We ran r2SCAN+SOC on Ti substituting for In in Cu3Au-type Pt₃In (1/8 substitution) (remark: doubtful) and found that its substitution energy E_sub is -2.39 eV.
We ran r2SCAN on a (100) slab of lutetium iron germanide LuFe₄Ge₂ (~10 Å thick) and found that its net magnetization is 1.19 μ_B/atom.